compound  symmetry  system  functional  remark  result
tetragonal P42/nmc Hf0.5Zr0.5O2 with Mg and W substituting 3.12% and 3.12% of the cations, respectively  -  stress-free, one quasi-random Hf15Zr15MgWO64 cell  HSE06 on r²SCAN+rVV10 geometries  not checked against measurements  calculated band gap (counting any defect levels) 4.24 eV
amorphous In-Ga-Zn oxide (In:Ga:Zn = 3:1:1)  -  O atom (bonded to 2 In and 1 Zn; 3.44 Å from the defect) at interstitial H (charge +1; as a hydroxyl; nearest metals Ga at 2.4 Å, In at 2.6 Å, In at 2.7 Å, Zn at 2.8 Å and In at 3.0 Å)  r2SCAN  not checked against measurements; a learned potential made the glass; without the cell's charged background, about 0.2 eV higher per unit of positive charge; with the core hole its sign may differ  initial-state O 1s binding-energy shift (relative to its element's mean in the defect-free film) -0.10 eV; initial-state O 1s binding-energy shift (relative to the same atom without the defect) 0.05 eV
non-crystalline In-Ga oxide of metal composition In:Ga = 1:1  -  O atom (bonded to 1 In and 2 Ga; 2.40 Å from the defect) at interstitial H (charge -1; as a hydroxyl; nearest metals Ga at 2.6 Å, In at 2.6 Å, In at 2.6 Å, Ga at 3.1 Å and In at 3.2 Å)  r2SCAN  not checked against measurements; a learned potential made the glass; it may ionize in a larger cell; metals trap two of the electrons, and in HSE06 such forms are almost never as stable as charge +1; includes a lasting rearrangement of the glass; without the cell's charged background, about 0.2 eV higher per unit of positive charge; with the core hole its sign may differ  initial-state O 1s binding-energy shift (relative to its element's mean in the defect-free film) 0.31 eV; initial-state O 1s binding-energy shift (relative to the same atom without the defect) 0.01 eV
interstitial Mn in a-SiN:H with 20 at.% H  -  mean over cells' lowest sites  HSE06 on r²SCAN geometries  not checked against measurements; the glass is a bond-switching model; the guest binds to a flaw of the glass in some cells; inside a band  transition level above valence band (+3/+2) -0.32 eV
YAG (Y3Al5O12)  Ia-3d  Re on Y's site  r²SCAN with HSE06 band edges  -  lowest stable charge -2 e
bare Ni(111)  -  ordered monolayer of the thiol C6HF5S (R-SH → RS* + ½ H2, R = pentafluorophenyl), 2.75 molecules per nm², 1 per cell  r²SCAN+rVV10 on rev-vdW-DF2 geometries  not checked against measurements; a lower structure may have been missed  reaction energy per molecule (from the uncoated surface and the gas, negative if favourable) -2.17 eV
SiO2(101) (α-cristobalite, 4.9 single silanols/nm²)  -  band of the Si-O stretch of OH bonded to Si (mixed with the bend of OH bonded to Si; motion of the slab's own bonds; 6 modes per cell) at the reacting site before the step O-H* + SiMe2(NMe2)2 → O-SiMe2(NMe2)* + HNMe2, 1.6 nm² cell  rev-vdW-DF2  not checked against measurements  infrared intensity (per cell, field normal to the surface) 400 km/mol
bare monoclinic ZrO2(-111)  -  surface Zr atom (bonded to 6 O, and to C of the adsorbate; 1.1 Å below the adsorbate-free surface's top heavy atom) beside intact adsorbed CO, coverage 0.75 per nm²  PBEsol ΔSCF on r²SCAN+rVV10 geometries  its lab check passed, but had no case like this; less sure for a transition metal in a compound  core-level Zr 3d5/2 binding-energy shift (relative to the substrate's own line) 0.17 eV
amorphous In-Ga-Zn oxide (In:Ga:Zn = 4:1:1)  -  Zn atom (neighbours O at 1.98, 1.98, 2.03 and 2.05 Å; nearest metal Zn at 3.04 Å; 2.46 Å from the defect) at an O vacancy (charge +2; the missing O was bonded to 3 In and 2 Zn; nearest metals In at 2.3 Å, Zn at 2.5 Å, In at 2.5 Å, Zn at 2.5 Å and In at 2.6 Å)  HSE06 on r²SCAN geometries  such values missed their lab check; a learned potential made the glass; includes a lasting rearrangement of the glass  quadrupole coupling C_Q of ⁶⁷Zn 17.4 MHz; field-gradient asymmetry η 0.66
non-crystalline Ga-Zn oxide of metal composition Ga:Zn = 1:1  -  Ga atom (bonded to 4 O; 3.78 Å from the defect) at interstitial H (charge +1; as a hydroxyl; nearest metals Ga at 2.4 Å, Ga at 2.4 Å, Zn at 2.5 Å, Zn at 2.6 Å and Zn at 2.9 Å)  r2SCAN  such values missed their lab check; a learned potential made the glass  quadrupole coupling C_Q of ⁷¹Ga 11.8 MHz; field-gradient asymmetry η 0.43
bulk SnF4  I4/mmm  etch reaction SnF4(s) + 4 Htfac(g) → Sn(tfac)4(g) + 4 HF(g) (tfac = trifluoroacetylacetonate)  ωB97M-V//r²SCAN+rVV10  only r2SCAN+rVV10 has a lab check's verdict  overall reaction energy per atom removed 1.67 eV
α-Al2O3  -  Hf-H pair (Hf_Al–H_i), charge +1, spin 1/2, about C1 symmetry  PBEsol on HSE06 geometries  this charge is never the stable one  net spin on all the Al atoms 0.02 electrons; net spin on all the H atoms 0.52 electrons; net spin on all the Hf atoms 0.09 electrons; net spin on all the O atoms 0.37 electrons
freestanding (011)-oriented Hf0.5Zr0.5O2 thin film 12 cation layers thick, cut from the ferroelectric orthorhombic Pca2_1 phase  -  polar axis c, Hf and Zr in alternate planes, bare  one-shot HSE06 on r²SCAN+rVV10 orbitals and geometries  not checked against measurements  energy of the crystal that it was cut from relative to the bulk monoclinic (P21/c) phase 66.1 meV per cation
atomic Cl adsorbed on Al/Co-terminated CoAl(110) precovered with 3.3 CH3CH(CH2)CH3 per nm²  -  0.91 nm² cell  rev-vdW-DF2  -  shortest bond from adsorbate Cl to surface Co 2.36 Å; shortest bond from adsorbate Cl to surface Al 2.40 Å
monoclinic HfO2(-111) hydroxylated to 2.3 bridged and 2.3 terminal OH groups/nm²  -  O atom (in C5CrO5; bonded to C; O-C 1.15 Å) of the adsorbed product of the step Cr(CO)6 → Cr(CO)5* + CO, coverage 0.76 per nm²  r²SCAN ΔSCF on r²SCAN+rVV10 geometries  not checked against measurements; the product may have lower forms  initial-state part of the O 1s shift (relative to O bonded to C in gaseous Cr(CO)6) -0.87 eV
bare (0001)-oriented Ru  -  band of the rock of CH2 bonded to C and Ru (mixed with the bend of CH bonded to two C, Pt and Ru; twist of CH2 bonded to C and Ru; the higher in wavenumber of 2 such; one mode per cell) at the reacting site after the step Pt(MeCp)Me3 → C9H15Pt* + H* (Pt(MeCp)Me3 dissociates at a C-H bond of the ring's methyl), 1.0 nm² cell  r²SCAN+rVV10  such values missed their lab check in r2SCAN+rVV10; the product may have lower forms  harmonic wavenumber 678 cm-1
the third transition state in the aqueous oxidation of the Ge-Si bond of Ge(OH)3-SiH3 (a cluster model of SiGe) by HO2⁻  -  3 further explicit waters, etchant at 1 mol/L, multistep oxidation; at this point: Ge-O forms and O-O breaks  B3LYP-D4/C-PCM  -  Ge-Si distance (bond to the leaving group) 2.887 Å; magnitude of the imaginary frequency 272 cm-1; Ge-O distance (forming bond) 2.544 Å; angle between the forming bond and the bond to the leaving group 36 degrees
4H-SiC  P63mc  Mg on Si's site next to interstitial H, in its lowest form at each charge  r2SCAN  not checked against measurements  transition level above valence band (0/-1) 0.49 eV; pressure coefficient of the transition level's height above the valence band (0/-1) 2 meV/GPa; pressure coefficient of the transition level's depth below the conduction band (0/-1) 1 meV/GPa
AlEt3 adsorbed on hydroxylated bixbyite In2O3(111), with 3.4 bridging OH per nm²  -  coverage 0.56 per nm², intact  r²SCAN+rVV10  at best metastable, as a reacted form is lower in r2SCAN+rVV10  shortest bond from adsorbate Al to surface O 1.86 Å; largest change in Al-C bond length on adsorption 0.090 Å
Al3Sc  Pm-3m  vacancy-mediated migration of Cd, on Al's site, paired with a vacancy of Al, rich limits set by the pure elements or spontaneous vacancies, ignoring other compounds  r2SCAN  this method missed its lab check; diffusion in real samples may be far faster  activation energy of diffusion with equilibrium vacancies (Al-rich) 2.56 eV; activation energy of diffusion with equilibrium vacancies (Sc-rich) 1.91 eV
h-BN  -  Be substituting for B, at the measured lattice, charge 0, spin 1/2, about C2v symmetry, nucleus: N with 2 B at 1.44 Å and 1 Be at 1.58 Å, with the most spin  DD-PBE0 on HSE06 geometries  -  isotropic ¹⁴N hyperfine coupling a 14.5 MHz; axial ¹⁴N hyperfine coupling b (A∥ = a + 2b) 24.0 MHz; quadrupole coupling eQVzz/h of ¹⁴N 4.67 MHz; net spin on the atom (in its Voronoi cell) 0.486 electrons
N(CH3)2 adsorbed on Si-terminated tetragonal MoSi2(112) precovered with 1.2 N(CH3)2 per nm²  -  1.65 nm² cell  r²SCAN+rVV10//rev-vdW-DF2  the same calculation in rev-vdW-DF2 missed its lab check on clean surfaces; the clean surface's cell may differ in width  change in adsorption energy from the clean surface (positive if weaker) 0.07 eV
ZrC  Fm-3m  interstitial Fe (Fe_i) diffusion  r2SCAN  -  Bader charge of Fe (in the lowest state) 0.46 e; magnetic moment of Fe (in the lowest state) 2.08 μB; relaxation volume (in the lowest state) 16.9 Å³; shortest Fe-C distance (in the lowest state) 1.97 Å; shortest Fe-Zr distance (in the lowest state) 2.36 Å
O vacancy decorated with 2 F atoms near the amorphous SiO2/amorphous InGaZnO4 interface  -  0.3 Å into the amorphous SiO2 from interface 1  TASK  one site in one model; one charge is only metastable; its depth differs with its charge; the same calculation in HSE06 missed its lab check  transition level above valence band of amorphous InGaZnO4 (+1/0) -0.45 eV
O interstitial in an amorphous Ga-Zn mixed oxide (Ga:Zn = 2:1 by moles of metal)  -  mean over sites  DD-PBE0 + transition-state theory with r²SCAN prefactors  a learned potential made the glass; not checked against measurements; it may sooner change its charge at most sites; a lower hop is often missed  log10 of the lowest-barrier hop's rate per second (charge 0, the O-O bond passes to another pair of O, at 100 °C) -7.4; log10 of the lowest-barrier hop's rate per second (charge 0, the O-O bond passes to another pair of O, at 250 °C) -1.6; log10 of the lowest-barrier hop's rate per second (charge 0, the O-O bond passes to another pair of O, at 400 °C) 1.7
TaB2  P6/mmm  one Cl atom captured by the B monovacancy, Cl next to 1 B, including the vacancy's formation, Cl taken from HCl with release of H2, removed B referred to the pure element  r²SCAN+rVV10 on rescaled r²SCAN geometries  not checked against measurements; the real crystal is probably full of vacancies, unlike this ideal one  solution energy (without zero-point energy) 8.98 eV; solution energy (with zero-point energy from r2SCAN) 8.99 eV
subsurface interstitial Cl under the Sc-terminated ScSi(010) surface  -  axes c < a < b, 1.7 Cl atoms/nm², most stable site 2.15 to 4.3 Å deep  rev-vdW-DF2  metastable, as a structure with a displaced host atom lies over 1 eV lower  height of Cl above the clean surface's top atoms -3.78 Å; distance from Cl to the nearest Sc 2.38 Å; distance from Cl to the nearest Si 2.61 Å; Bader charge of Cl -0.99 e
Ge(110):H (one H per top Ge atom) after 2.2 nm⁻² of the H is displaced by Cl  -  1.36 nm² cell  rev-vdW-DF2//r²SCAN+rVV10  r2SCAN+rVV10 missed its lab check on level shifts  shift of the vacuum level from the unmodified surface (against the potential deep in the slab) 0.65 eV
α-AlF3(01-12) at its fivefold site  -  ligand transfer F* + SiCl4 → Cl* + SiFCl3, which hands Cl to a top Al atom (originally bonded to 5 F; already with 1 Cl in place of as many F), 1.92 nm² cell  RPBE//r²SCAN+rVV10  not checked against measurements  adsorption energy before reaction (negative if bound) 0.39 eV
a-InGaZnO (In:Ga:Zn = 3:2:1)  -  O atom (bonded to 3 In and 1 Zn; 2.61 Å from the defect) at an O vacancy holding one H (charge -1; as H on metal; the missing O was bonded to 2 In and 1 Ga; nearest metals In at 1.9 Å, In at 2.1 Å, Ga at 2.4 Å, Ga at 3.3 Å and Ga at 3.4 Å)  r2SCAN  not checked against measurements; a learned potential made the glass; it may ionize in a larger cell; metals trap two of the electrons, and in HSE06 such forms are almost never as stable as charge +1; without the cell's charged background, about 0.2 eV higher per unit of positive charge; with the core hole its sign may differ  initial-state O 1s binding-energy shift (relative to its element's mean in the defect-free film) -0.30 eV; initial-state O 1s binding-energy shift (relative to the same atom without the defect) -0.04 eV
hexagonal La2O3  -  Si-H pair (Si_La–H_i), charge 0, atom: O with 5 La at 2.40 to 2.83 Å, 3.7 Å from the defect  HSE06 ΔSCF on r²SCAN geometries  such values missed their lab check  core-level O 1s binding-energy shift (relative to the same site in the perfect crystal) -0.30 eV; core-level O 1s binding-energy shift (relative to the mean over O's sites in the perfect crystal) -0.56 eV
a-InGaZnO (In:Ga:Zn = 5:1:3)  -  O atom (bonded to 2 In and 2 Zn; 3.23 Å from the defect) at an O vacancy (charge 0; the missing O was bonded to 1 In, 1 Ga and 1 Zn; nearest metals Ga at 1.4 Å, Zn at 1.6 Å, In at 2.1 Å, Zn at 3.3 Å and Zn at 3.4 Å)  HSE06 on r²SCAN geometries  such values missed their lab check; a learned potential made the glass  quadrupole coupling C_Q of ¹⁷O -1.69 MHz